Compound; Symmetry; Case; Functional; Electronic DOS in a window of about ±0.4 eV centered on the Fermi energy [states/eV per atom]
SnSc2As; R-3m; neutral scandium-on-tin antisite defect (Sc_{Sn}), 28-atom host supercell; r2SCAN; 0.562
InZnCa; Pnma; -; r2SCAN+D3(BJ); 0.374
CrW2V5; I4/mmm; nickel substitutional on chromium (Ni_{Cr}), 1 out of 4; r2SCAN; 1.008
Cr3Ir; Pm-3n; Sn substituting for Ir, 25% Sn; PBEsol; 1.178
Ta10Ga6C; P-31m; neutral O interstitial, 34-atom cell; PBEsol; 0.346
A15 SnNb3; -; lithium substitutional on niobium (Li_{Nb}), 1 out of 24; r2SCAN+SOC; 0.931
Al7Ag4; P1; neutral interstitial nitrogen atom (N_{i}), 33-atom host supercell; LDA; 0.307
Sn3Ge5; Cm; -; LDA; 0.084